Computed values

Compound, Symmetry, System, Method, Net magnetic moment [μB/atom]
Mn3Sn, P63/mmc, "(0001) surface, 8.5 Å film", DFT-PBEsol, 1.6
FePd3Cu, Cmcm, -, DFT-PBEsol, 0.8
YbFe₄Ge₂ (100), P4₂/mnm, 10.6 Å thick film, DFT-PBEsol, 0.7
RhCo5Ni, R3m, "(11-20) surface, 3.8 Å film", DFT-r2SCAN, 1.7